Calculated properties

Task: estimate the MACE-MPA-0 (machine-learned potential) result for InSn (P6₃/mmc, no. 194).
Answer: frequency of the lowest Γ-point optical mode (negative values denote imaginary frequencies) 61.98 cm⁻¹

Task: estimate the PBEsol result for Pb2TiSnO6 (Fm-3m).
Answer: frequency of the lowest Γ-point optical mode (negative values denote imaginary frequencies) -140.8 cm⁻¹

Q: What does PET-OMAD-S (machine-learned potential) give for D022 ZrAl₃?
A: The frequency of the lowest Γ-point optical mode (negative values denote imaginary frequencies) is 126.4 cm⁻¹.

Task: estimate the SevenNet-0 (machine-learned potential) result for GaAlO₃ (R3̄, no. 148).
Answer: frequency of the lowest Γ-point optical mode (negative values denote imaginary frequencies) 150.3 cm⁻¹

Task: estimate the rev-vdW-DF2 result for CrSe2 (P63/mmc) (-1% biaxial strain in the (0001) plane).
Answer: frequency of the lowest Γ-point optical mode (negative values denote imaginary frequencies) 28.66 cm⁻¹

Task: estimate the PBEsol result for AlGaP2Se8 (C2).
Answer: frequency of the lowest Γ-point optical mode (negative values denote imaginary frequencies) 38.83 cm⁻¹

Q: What does PET-OMat-S (machine-learned potential) give for TiRuNbN₃ (P3m1, no. 156)?
A: The frequency of the lowest Γ-point optical mode (negative values denote imaginary frequencies) is 109.2 cm⁻¹.

Task: estimate the MACE-MPA-0 (machine-learned potential) result for ZrSnH₄ (R3̄m, no. 166).
Answer: frequency of the lowest Γ-point optical mode (negative values denote imaginary frequencies) 61.53 cm⁻¹

Q: What does PBE give for InGaSb₂ (P3m1, no. 156) (at 3 GPa)?
A: The frequency of the lowest Γ-point optical mode (negative values denote imaginary frequencies) is 57.25 cm⁻¹.

Task: estimate the PET-MAD-S 1.6 (machine-learned potential) result for HfCrFe₂ (P4/mmm, no. 123) (-3.6% uniaxial strain along [001]).
Answer: frequency of the lowest Γ-point optical mode (negative values denote imaginary frequencies) 93.30 cm⁻¹

Task: estimate the PBEsol result for BaSb₂O₆ (P3̄1m, no. 162) (-2.4% biaxial strain in the (11-20) plane).
Answer: frequency of the lowest Γ-point optical mode (negative values denote imaginary frequencies) 97.72 cm⁻¹, mean electronic dielectric constant ε_∞ 3.529 and directionally averaged long-wavelength refractive index 1.879

Task: estimate the r²SCAN result for sylvanite (AuAgTe₄) (+1.5% uniaxial strain along [010], other dimensions held).
Answer: frequency of the lowest Γ-point optical mode (negative values denote imaginary frequencies) 41.09 cm⁻¹

Q: What does PET-OMat-S (machine-learned potential) give for In₂GaAl₂N₅ (R3m, no. 160)?
A: The frequency of the lowest Γ-point optical mode (negative values denote imaginary frequencies) is 64.97 cm⁻¹.

Q: What does PBEsol+D3(BJ) give for rutile GeO₂ (at 6 GPa)?
A: The frequency of the lowest Γ-point optical mode (negative values denote imaginary frequencies) is 120.3 cm⁻¹.

Q: What does PBEsol give for Ta₂As₃P (Cm, no. 8) (-1% uniaxial strain along [001])?
A: The frequency of the lowest Γ-point optical mode (negative values denote imaginary frequencies) is 125.4 cm⁻¹.

Task: estimate the PBEsol result for Zn2SSe (P3m1) (at 2 GPa).
Answer: frequency of the lowest Γ-point optical mode (negative values denote imaginary frequencies) 57.15 cm⁻¹ and mean electronic dielectric constant ε_∞ 6.581

Task: estimate the MACE-MPA-0+D3(BJ) (machine-learned potential) result for SnSiO₄ (Cmmm, no. 65) (at 2 GPa).
Answer: frequency of the lowest Γ-point optical mode (negative values denote imaginary frequencies) 129.3 cm⁻¹

Task: estimate the SevenNet-0+D3(BJ) (machine-learned potential) result for Al₄SnSiO₁₀ (Amm2, no. 38).
Answer: frequency of the lowest Γ-point optical mode (negative values denote imaginary frequencies) 135.2 cm⁻¹

Q: What does PBEsol give for NaMgAs (P4/nmm) (-0.75% biaxial strain in the (001) plane)?
A: The frequency of the lowest Γ-point optical mode (negative values denote imaginary frequencies) is 88.02 cm⁻¹.

Task: estimate the MACE-MPA-0 (machine-learned potential) result for RuAs₂ (Pnnm, no. 58) (on the lattice of RuP2).
Answer: frequency of the lowest Γ-point optical mode (negative values denote imaginary frequencies) 120.4 cm⁻¹

Task: estimate the MACE-MPA-0 (machine-learned potential) result for TiCo2Cu (P3m1).
Answer: frequency of the lowest Γ-point optical mode (negative values denote imaginary frequencies) 83.54 cm⁻¹

Task: estimate the PBEsol result for C15 TaV₂ (+1% uniaxial strain along [001]).
Answer: frequency of the lowest Γ-point optical mode (negative values denote imaginary frequencies) 153.3 cm⁻¹

Q: What does MACE-MPA-0+D3(BJ) (machine-learned potential) give for SnSi4C5 (P3m1) (+0.5% biaxial strain in the (11-20) plane)?
A: The frequency of the lowest Γ-point optical mode (negative values denote imaginary frequencies) is 93.57 cm⁻¹.

Q: What does MACE-MPA-0 (machine-learned potential) give for Co3HgC (Pm-3m)?
A: The frequency of the lowest Γ-point optical mode (negative values denote imaginary frequencies) is 114.5 cm⁻¹.